We ran MACE-MPA-0 (machine-learned potential) on a neutral vacancy on the Si sublattice (site 3 of 5) in Ge<sub>4</sub>Si<sub>7</sub>C [R3, no. 146] (24-atom supercell, elemental reference states) and found that its E<sub>form</sub> is 1.82 eV.